Simulation summary

LAK gives InAl2B2Sb4P (Imm2) (remark: doubtful) a conduction-band effective mass of 0.32 m₀.